{"compound": "VRu2Mg", "space_group": "Fm-3m", "system": "under an applied pressure of 10 GPa", "method": "DFT (PBEsol)", "volume [Å³/atom]": 13.1}
{"compound": "ZrSn3SSe7", "space_group": "P3m1", "method": "rVV10", "remark": "without LO-TO splitting", "highest zone-center phonon [cm-1]": 286}